Computed values

r2SCAN ΔSCF on r2SCAN+rVV10 geometries gives an I atom (bonded to Ti, and to 3 Mo of the surface; one of 2 alike) of intact adsorbed TiI4 on bare Mo(110) (coverage 0.89 per nm²) (remark: not checked against measurements; partly dissociated, with a bond stretched by over 18%; at best metastable, as a reacted form is lower) a core-level I 3d5/2 binding-energy shift (relative to I bonded to Ti in gaseous titanium tetraiodide, after adding the adsorbate-free surface's work function) of -1.13 eV, an initial-state part of the I 3d5/2 shift (relative to I bonded to Ti in gaseous titanium tetraiodide, after adding the adsorbate-free surface's work function) of 1.16 eV and a final-state (screening) part of the I 3d5/2 shift (relative to I bonded to Ti in gaseous titanium tetraiodide, after adding the adsorbate-free surface's work function) of -2.29 eV.
HSE06 ΔSCF on r2SCAN+rVV10 geometries gives an I atom (bonded to Zn of the surface; accepting an H bond from O; one of 2 alike) of reacted SiH2I2 (split into SiH2 (on O) and 2 × I (on Zn)) on hydroxylated wurtzite ZnO(0001), with 5.6 bridging OH per nm² (coverage 0.92 per nm²) (remark: not checked against measurements; the slab has an unscreened polarization field; other products may be lower) an I 3d5/2 BE shift (reference: I attached to Si in SiH2I2 vapor) of -4.18 eV.
RPBE ΔSCF on r2SCAN+rVV10 geometries predicts that an I atom (bonded to 4 Cu of the surface; one of 2 alike) of reacted SiH2I2 (split into SiH2 (on Cu) and 2 × I (on Cu)) on clean (100) surface of copper (surface coverage 0.99 nm⁻²) (remark: not checked against measurements; other products may be lower) has an I 3d5/2 binding energy shift relative to I bonded to Si in gas-phase SiH2I2 (work function of the adsorbate-free surface added) of -2.55 eV.
PBEsol ΔSCF on r2SCAN+rVV10 geometries gives an I atom (bonded to Zr of the surface; accepting 2 H bonds from O) of reacted HI (split into I (on Zr) and H (on O)) on hydroxylated monoclinic ZrO2(-111), with 4.5 bridging OH per nm² (coverage 0.75 per nm²) (remark: not checked against measurements; other products may be lower) an I 3d5/2 BE shift (reference: I attached to H in HI vapor) of -3.77 eV.
HSE06 ΔSCF on r2SCAN+rVV10 geometries predicts that an I atom (in HfI3; bonded to Hf; accepting an H bond from O; one of 3 alike) of the adsorbed product of the step O-H* + HfI4 → O-HfI3* + HI on α-Al2O3 (0001) (hydroxylated, bridging OH: 15.3 nm⁻²) (surface coverage 0.73 nm⁻²) (remark: not checked against measurements; the product may have lower forms) has an I 3d5/2 BE shift (reference: I attached to Hf in HfI4 vapor) of -2.97 eV.
PBEsol ΔSCF on r2SCAN+rVV10 geometries gives an I atom (bonded to 4 Ta of the surface; one of 2 alike) of reacted SiH2I2 (split into SiH (on Ta), H (on Ta) and 2 × I (on Ta)) on clean (110) surface of tantalum (surface coverage 0.81 nm⁻²) (remark: not checked against measurements; other products may be lower) an I 3d5/2 binding energy shift relative to I bonded to Si in gas-phase SiH2I2 (work function of the adsorbate-free surface added) of -1.33 eV.
PBEsol ΔSCF on r2SCAN+rVV10 geometries predicts that an I atom (bonded to Ti of the surface; one of 4 alike) of reacted SiI4 (split into Si (on Si and Ti) and 4 × I (on Ti)) on clean C54-TiSi2(001) (surface coverage 0.64 nm⁻²) (remark: not checked against measurements; the thin slab distorts; the surface is metastable, as it has a lower form; other products may be lower) has an I 3d5/2 binding energy shift relative to I bonded to Si in gas-phase SiI4 (work function of the adsorbate-free surface added) of -3.79 eV.